CF3COOH adsorbed on the bare (0001) facet of Co, adsorbed as the whole molecule, 1.19 per square nanometre / vdW-DF2 (remark: the same calculation in r2SCAN+rVV10 missed its lab check) / adsorption energy (negative if bound) -0.18 eV
AsH3 on the bare p(2×2)-reconstructed Si(100) surface with buckled dimers, adsorbed as the whole molecule, 0.85 per square nanometre / rev-vdW-DF2//r2SCAN+rVV10 (remark: the same calculation in r2SCAN+rVV10 missed its lab check; at best metastable, as a reacted form is lower in r2SCAN+rVV10) / adsorption energy (negative if bound) -0.85 eV
OH adsorbed on the bare (111) facet of Ni, adsorbed as the whole molecule, 1.20 per square nanometre / RPBE (remark: the same calculation in r2SCAN+rVV10 missed its lab check) / adsorption energy (negative if bound) -2.86 eV
SF4 on fluorinated α-Al2O3(0001), bridging F density 15.3 × 10¹⁴ cm⁻², adsorbed as the whole molecule, 0.73 per square nanometre / rev-vdW-DF2//r2SCAN+rVV10 (remark: not checked against measurements) / adsorption energy (negative if bound) -0.21 eV
imidazole adsorbed on bare Mo(110), coverage 0.89 per nm², intact / rev-vdW-DF2 (remark: the same calculation in r2SCAN+rVV10 missed its lab check) / adsorption energy (negative if bound) -2.34 eV
SiMe3(OMe) adsorbed on a free monolayer of MoS2, coverage 0.72 per nm², intact / HSE06-D3//r2SCAN+rVV10 (remark: not checked against measurements) / adsorption energy (negative if bound) -0.63 eV
H2S adsorbed on the bare (10-10) facet of Ru, adsorbed as the whole molecule, 1.09 per square nanometre / r2SCAN+rVV10 (remark: this method missed its lab check; at best metastable, as a reacted form is lower in r2SCAN+rVV10) / adsorption energy (negative if bound) -1.63 eV
Ti(OiPr)4 adsorbed on fluorinated monoclinic HfO2(-111), with 18.3 F per nm², coverage 0.57 per nm², intact / rev-vdW-DF2//r2SCAN+rVV10 (remark: not checked against measurements; the surface is metastable, as it has a lower form; a bond of the surface opens) / adsorption energy (negative if bound) -2.03 eV
Zr(NMe2)4 adsorbed on dried amorphous SiO2, with strained, exposed Si and 1.4 free OH per nm², coverage 0.69 per nm², intact / r2SCAN+rVV10 (remark: this method missed its lab check; one small patch, and a learned potential made the glass; the surface is metastable, as it has a lower form) / adsorption energy (negative if bound) -3.93 eV
SiH2I2 on O-capped TiN(111), one full O layer on the next layer's N sites, adsorbed as the whole molecule, 1.08 per square nanometre / r2SCAN+rVV10 (remark: not checked against measurements; an idealized termination) / adsorption energy (negative if bound) -0.46 eV
SiH3I adsorbate on the Ni/Si-terminated NiSi(111) facet / optB88-vdW//rev-vdW-DF2 (remark: the same calculation in rev-vdW-DF2 missed its lab check) / adsorption energy (negative if bound) -0.58 eV / formation energy (against SiH4(g), HI(g) and H2(g)) -1.25 eV
adsorbed OH on fluorinated bixbyite-phase Y2O3(111) with a bridging F density of 3.1 nm⁻², adsorbed as the whole molecule, 0.52 per square nanometre / r2SCAN+rVV10 (remark: not checked against measurements; the gap nearly closes, so it's sensitive to the cell and method; a bond of the surface opens) / adsorption energy (negative if bound) -1.97 eV
GaMe3 adsorbed on bare β-Ga2O3(010), adsorbed as the whole molecule, 0.73 per square nanometre / ωB97M-V//r2SCAN+rVV10 (remark: not checked against measurements; the surface is metastable, as it has a lower form; at best metastable, as a reacted form is lower in r2SCAN+rVV10) / adsorption energy (negative if bound) -1.48 eV
HfCp(NMe2)3 adsorbed on β-Si3N4(0001) with 6.0 NH2 and 6.0 NH per nm², adsorbed as the whole molecule, 0.67 per square nanometre / HSE06-D3//r2SCAN+rVV10 (remark: not checked against measurements) / adsorption energy (negative if bound) -0.86 eV
adsorbed SiH2F2 on Si–Ti-terminated C54-TiSi2(131) (lattice constants ordered a < b < c) / r2SCAN+rVV10//rev-vdW-DF2 (remark: the same calculation in rev-vdW-DF2 missed its lab check; some starts fell apart, so it may be short-lived) / adsorption energy (negative if bound) -1.39 eV / formation energy (against HF(g), SiH4(g) and H2(g)) -3.99 eV
CH4 adsorbate on the Al/Sc-terminated Al3Sc(111) facet / r2SCAN+rVV10//rev-vdW-DF2 (remark: the same calculation in rev-vdW-DF2 missed its lab check) / adsorption energy (negative if bound) -0.20 eV
Mo((CH3)3CN)2(N(CH3)2)2 adsorbed on Mo/Si-terminated tetragonal MoSi2(110) / r2SCAN+rVV10//rev-vdW-DF2 (remark: the same calculation in rev-vdW-DF2 missed its lab check) / adsorption energy (negative if bound) -3.31 eV / formation energy (against Mo(s), CH4(g), NH3(g) and H2(g)) 8.69 eV
CF2 adsorbed on Ir(111)-(2×2)-O with 0.25 ML O in fcc hollows, adsorbed as the whole molecule, 0.98 per square nanometre / vdW-DF2 (remark: not checked against measurements; at best metastable, as a reacted form is lower in r2SCAN+rVV10) / adsorption energy (negative if bound) -2.22 eV
NiI2* on the Ni-terminated δ-Ni2Si(100) surface (axes b < a < c) / r2SCAN+rVV10//rev-vdW-DF2 (remark: the same calculation in rev-vdW-DF2 missed its lab check; some starts fell apart, so it may be short-lived) / adsorption energy (negative if bound) -4.61 eV / formation energy (against Ni(s), HI(g) and H2(g)) -4.02 eV
pyridine adsorbed on fluorinated monoclinic ZrO2(-111), with 18.0 F per nm², coverage 0.75 per nm², intact / RPBE-D3//r2SCAN+rVV10 (remark: not checked against measurements; the surface is metastable, as it has a lower form; a bond of the surface opens) / adsorption energy (negative if bound) -1.04 eV
Al(CH3)3 adsorbed on Rh(111) precovered with 3.0 CH3 per nm², 1.01 nm² cell / RPBE//rev-vdW-DF2 (remark: the same calculation in rev-vdW-DF2 missed its lab check on clean surfaces; the search may have missed a lower arrangement of the layer) / adsorption energy (negative if bound) -0.92 eV / change in adsorption energy from the clean surface (positive if weaker) -0.06 eV
CH2CNH on Cu(111) / optB88-vdW//rev-vdW-DF2 (remark: the same calculation in rev-vdW-DF2 missed its lab check) / adsorption energy (negative if bound) -0.73 eV / formation energy (against CH4(g), NH3(g) and H2(g)) 3.50 eV
Si0.5Ge0.5(100)-(2×1) with Cl-capped dimers (one Cl per dimer atom) and adsorbed XeF2, adsorbed as the whole molecule, 0.82 per square nanometre / HSE06-D3//r2SCAN+rVV10 (remark: not checked against measurements; one random arrangement of the alloy; at best metastable, as a reacted form is lower in r2SCAN+rVV10) / adsorption energy (negative if bound) -0.36 eV
HCOOH adsorbed on bare AlN(10-10), coverage 1.08 per nm², intact / RPBE-D3//r2SCAN+rVV10 (remark: not checked against measurements; at best metastable, as a reacted form is lower in r2SCAN+rVV10) / adsorption energy (negative if bound) -2.06 eV